Simulation summary

Within DFT-PBEsol, Ni2Co2Mn [C2/m, #12] (remark: doubtful: the cell and its end members may not have kept one structure) is found to have an energy of mixing ΔE_mix (reference states: MnNi4 and MnCo4, both in space group I4/m) of 36.28 meV atom⁻¹.